| crystal | space group | system | method | remark | result |
|---|---|---|---|---|---|
| strontium cobalt silicide SrCoSi | P4/nmm, No. 129 | neutral strontium vacancy (VSr), 24-atom cell, from the pure elements | r2SCAN-L | doubtful: it includes the strain energy of another functional's geometry | defect formation enthalpy ΔHf 2.32 eV |
| lanthanum nickel zinc silicide La2Ni3ZnSi4 | P-4m2, No. 115 | neutral silicon on the nickel site (SiNi) (4-fold site), 30-atom cell | optB88-vdW | - | density of states N(E) averaged over approximately EF ± 0.4 eV 0.360 states/eV per atom |